[ωB97M-V//ωB97X-D3(BJ)] gaseous MoFCl4⁻, anion of: tetrachlorofluoromolybdenum: GS spin multiplicity = 3
[ωB97M-V//ωB97X-D3(BJ)] gas-phase dissociative ionization e⁻ + Ti(OMe) → Ti⁺ + OCH3 + 2 e⁻ (remark: not checked against measurements; unsure, as CCSD(T) disagrees; a ground state's spin is unsure): thermodynamic energy threshold E_thr at 0 K = 10.40 eV
[RPBE//r²SCAN+rVV10] Si(111):F with one F per top Si, etch step (*Si)3Si• + HCl(g) → (*Si)3SiCl + H(g) (the dangling bond taking Cl from HCl), 1.15 nm² cell (remark: not checked against measurements): E_ads before reaction (negative = bound) = 0.01 eV, energy change of reaction, separated reactants to products after desorption = 0.68 eV, ΔE_rxn (separated reactants → adsorbed products, before desorption) = 0.70 eV, energy to desorb the gaseous product = -0.02 eV
[r²SCAN-D4//PBE0-D3(BJ)] gas-phase reaction [SrI2]2 → 2 SrI2 (remark: not checked against measurements): 298 K dissociation enthalpy = 206.6 kJ mol⁻¹
[CCSD(T)//PBE0-D3(BJ)] gas-phase reaction Zr(NMe2)3(NEt2) → ZrH(NMe2)3 + EtN=CHMe (remark: not checked against measurements): 298 K reaction enthalpy = 173.1 kJ mol⁻¹
[r2SCAN] amorphous InZnO_x (In/Zn = 1/1), O atom (bonded to 2 In and 2 Zn at 1.99 to 2.16 Å), defect-free, quenched sample 4 (remark: such values missed their lab check; a learned potential made the glass): ¹⁷O QCC (C_Q) = 3.48 MHz, electric field gradient asymmetry parameter = 0.25
[scalar-relativistic r²SCAN] an isolated pair of neutral Ne and Hf atoms, lowest electronic state found, spin-unrestricted: difference between the numbers of majority- and minority-spin electrons at 0.25 Å = 0.00, difference between the numbers of majority- and minority-spin electrons at 0.3 Å = 0.00, difference between the numbers of majority- and minority-spin electrons at 0.35 Å = 0.00, difference between the numbers of majority- and minority-spin electrons at 0.4 Å = 0.00, difference between the numbers of majority- and minority-spin electrons at 0.45 Å = 0.00, difference between the numbers of majority- and minority-spin electrons at 0.5 Å = 0.00
[r²SCAN+rVV10] anatase TiO2 with 1 La for Ti and 1 F for O in 16 formula units, lowest arrangement found, stress-free, space group Pm (remark: not checked against measurements): shortest lattice parameter = 3.784 Å, intermediate unit-cell dimension = 3.786 Å, longest unit-cell edge = 9.996 Å, formula unit volume V_fu = 35.80 Å3, maximum atomic displacement from ideal positions = 0.76 Å